Computed values

| Formula | System | Theory | Remark | Zr 3d5/2 core ionization energy (relative to the vacuum level of the surface with no adsorbate, calibrated using one experimental peak) [eV] |
|---|---|---|---|---|
| hydroxylated m-ZrO2(-111) at a bridging OH coverage of 4.5 nm⁻² | surface Zr atom (bonded to 6 O, and to S of the adsorbate; 1.2 Å below the adsorbate-free surface's top heavy atom) beside reacted MeSH (split into CH3S (on Zr) and H (on O)), coverage = 0.75/nm2 | PBEsol ΔSCF on r²SCAN+rVV10 geometries | its lab check passed, but had no case like this; its calibration, in a metal, may not carry over; other products may be lower; less sure for a transition metal in a compound | 185.72 |